Calculated properties

1. α-quartz SiO2(0001) with 9.7 geminal silanols per nm² after 9.7 OH per nm² were exchanged for Cl, one impact of a neutral 50 eV Ar atom, incident along the normal, on a line that passes 1.93 Å from Cl 0.7 Å above the top and 0.54 Å from O 1.4 Å below the top, slab at 0 K, depths below the host's highest atom, negative above it: r²SCAN molecular dynamics (remark: one trajectory, not a mean) kinetic energy of the slab (at 0.8 fs) 0.00 eV, kinetic energy of the slab (at 5 fs) 0.00 eV, kinetic energy of the slab (at 9.2 fs) 0.00 eV, kinetic energy of the slab (at 13.4 fs) 0.04 eV, kinetic energy of the slab (at 17.6 fs) 0.28 eV, kinetic energy of the slab (at 22 fs) 0.89 eV
2. baddeleyite-type hafnium oxide, Lu dopant on a Hf site paired with a Li interstitial defect, charge +1, spin 1/2, about C1 symmetry, nucleus: Li with 5 O at 1.80 to 2.31 Å, 2 Hf at 2.48 to 2.75 Å and 1 Lu at 2.60 Å, part of the defect, 3.43 Å from the atom with the most spin: PBEsol on HSE06 geometries isotropic ⁷Li hyperfine coupling a -0.57 MHz, axial ⁷Li hyperfine coupling b (A∥ = a + 2b) 0.38 MHz, quadrupole coupling eQVzz/h of ⁷Li 0.27 MHz, net spin on the atom (in its Voronoi cell) 0.000 electrons